DFT results

[PBEsol] LuInGa2O6 (space group P-3m1, no. 164), at the lattice parameters of ScInGa2O6: minimum optical phonon frequency ω_min at the Γ point (imaginary modes negative) = 78.00 cm^-1, relative permittivity εr (electronic contribution, averaged over directions) = 4.269, mean long-wavelength refractive index = 2.066, birefringence (ne − no) = -0.007